Simulation summary

| crystal | space group | functional | compression modulus [GPa] |
|---|---|---|---|
| Mn4Co8GaSi3 | R-3m | r²SCAN | 227 |